DFT results

Ta₃TeSe₅ (#8); r2SCAN+rVV10; magnetic moment: 0.00 μB per atom
Tl₂KBS₃ (#8); r²SCAN; magnetic moment: 0.00 μB per atom
Na₄O₃ (#10); r²SCAN; magnetic moment: 0.00 μB per atom
Os₄ReW₂SiB₂ (#127); r²SCAN; magnetic moment: 0.00 μB per atom
AlTeI (#14); optB86b-vdW; magnetic moment: 0.00 μB per atom
ThRuBi (F-43m); GGA-PBE; magnetic moment: 0.00 μB per atom
PtNd₂BaO₅ (#127); r²SCAN (remark: 4f moments left out); magnetic moment: 0.00 μB per atom
La2NiIr3 (R-3m); GGA-PBE; magnetic moment: 0.00 μB per atom
PbBi2O4 (C2/c); GGA-PBE; magnetic moment: 0.00 μB per atom
rock salt lead monotelluride (#225); r²SCAN; magnetic moment: 0.00 μB per atom
Pt₂YLaSi₂ (#187); r²SCAN; magnetic moment: 0.00 μB per atom
Pd₂RaAs (#129); r²SCAN; magnetic moment: 0.00 μB per atom